DFT results

Within r²SCAN+rVV10, an isolated Cu atom on the clean (101) surface of anatase-phase TiO2 is found to have a nearest-neighbor O distance at the saddle point of the minimum-barrier hop of 1.89 angstrom, a zTS − z_top(clean) for the lowest-barrier hop of 0.66 angstrom, a net Bader charge at the saddle point of the lowest-energy hopping path of 0.77 e and an unsigned Hirshfeld spin moment of the adatom in the transition state for the easiest hop of 0.00 Bohr magnetons.

a single Sn adatom on bare α-Al2O3(0001) was studied in r²SCAN+rVV10, where its d(ad–O), shortest, most stable site equals 2.16 angstrom, its elevation above the unadsorbed surface's outermost atom at the energetically lowest site equals 1.83 angstrom, its Bader charge at the preferred adsorption site equals 0.21 e and its adatom spin moment magnitude (Hirshfeld) at the preferred adsorption site equals 0.00 Bohr magnetons.

Re adatom on adsorbate-free, siloxane-terminated α-quartz SiO2(0001), single-adatom limit was studied in r²SCAN+rVV10, where its nearest-neighbor O distance at the saddle point of the minimum-barrier hop equals 3.52 angstrom, its zTS − z_top(clean) for the lowest-barrier hop equals 3.26 angstrom, its net Bader charge at the saddle point of the lowest-energy hopping path equals 0.04 e and its unsigned Hirshfeld spin moment of the adatom in the transition state for the easiest hop equals 4.98 Bohr magnetons.